Calculated properties

Crystal & Functional & Remark & ΔE_f [PH3(g)/H2(g) reference] [eV] \\
\hline
P* on Al/Co-terminated CoAl(110) & RPBE//rev-vdW-DF2 & the same calculation in rev-vdW-DF2 missed its lab check & -1.21 \\